Simulation summary

ordered Mg0.5Cd0.5S [No. 1]; r2SCAN; static dielectric constant: 9
ordered In0.5Ga1.5SSe2 [No. 8]; PBEsol; static dielectric constant: 9
InTlNa2Br4 [No. 10]; PBEsol; static dielectric constant: 14
ScYNa2SeS3 [No. 6]; r2SCAN; static dielectric constant: 14
MgLa2TiO6 [C2/m]; r²SCAN+D3(BJ); static dielectric constant: 33; vs lab value: MgLa2TiO6 (complex perovskite, P21/c): static permittivity = 27.6 (at microwave frequency)
AlNbO4 [F-43m]; r2SCAN; static dielectric constant: 4; vs lab value: AlNbO4 (C2/m): static permittivity = 12 (ceramic, at microwave frequency)
AlN [No. 225], -3% (110) biaxial strain; PBEsol; static dielectric constant: 16; vs lab value: unstrained AlN (wurtzite, P63mc): static permittivity = 9.14 (300 K, reflectivity)
8H-SiC, uniaxial ε_[1-100] = +3%, ε⊥ = 0; PBEsol; static dielectric constant: 11; vs lab value: SiC (4H, P63mc): static permittivity = 10 (298 K, undoped)
ordered Mg0.25Cd0.25Zn0.5Te [No. 160]; PBEsol (remark: doubtful); static dielectric constant: 11
Ra2ZrSnO6 [Fm-3m], +1% biaxial strain in the (001) plane; PBEsol; static dielectric constant: 26
Sc2Ba3S6 [No. 139]; r²SCAN+D3(BJ); static dielectric constant: 16
CdMg2O3 [No. 164]; PBEsol; static dielectric constant: 14
Nowotny–Juza ZnLiAs; PBEsol (remark: doubtful); static dielectric constant: 18; vs lab value: static permittivity = 10 (zincblende)
Be2C3 [No. 58]; PBEsol; static dielectric constant: 13
RbK4F5 [C2/m]; PBEsol; static dielectric constant: 6
HfZn2O4 [No. 65]; PBEsol; static dielectric constant: 25
SiO2 [Ibam], -2.4% uniaxial strain along [100]; PBEsol; static dielectric constant: 5; vs lab value: unstrained SiO2 (amorphous, vitreous silica): static permittivity = 3.8 (293 K)
delafossite AgAlO2 [R-3m], +0.8% biaxial strain in the (10-10) plane; r2SCAN; static dielectric constant: 10
Pd2HfO6 [No. 162]; PBEsol (remark: doubtful); static dielectric constant: 21
InNaRb2Cl4 [No. 10]; r2SCAN; static dielectric constant: 12
Ag3LiNa2C6 [No. 155]; PBEsol; static dielectric constant: 5
ordered Mg0.75Cd0.25O [No. 47], +0.75% [100] uniaxial strain; PBEsol; static dielectric constant: 17
ordered Cs0.2Rb0.8I0.2Cl0.8 [No. 44]; PBEsol; static dielectric constant: 7
BaRaSe2 [No. 166]; r2SCAN; static dielectric constant: 12